crystal, theory, remark, log10 of the forward rate constant in s⁻¹ at 200 °C, log10 of the forward rate constant in s⁻¹ at 300 °C, log10 of the forward rate constant in s⁻¹ at 400 °C, "log10 of the site-normalized backward rate constant in s⁻¹ at unit coverages, 300 °C"
the reaction MoCpCl2* → MoCl2* + (Cp)* on Mo(110), harmonic transition-state theory on RPBE//rev-vdW-DF2, "only an estimate, as no saddle converged", 1.1, 3.0, 4.3, -0.5
Si(CH3)(OC(CF3)(CHC(CF3)(O)))* → SiOC(CF3)(CHC(CF3)(O))* + CH3* on Ru(0001), harmonic transition-state theory on r2SCAN+rVV10//rev-vdW-DF2, the same calculation in rev-vdW-DF2 missed its lab check on barriers, 1.1, 3.1, 4.5, 5.4